[HSE06] PtSnSe (space group #198), (001) face, film thickness 12.7 Å: electron affinity = 4.6 eV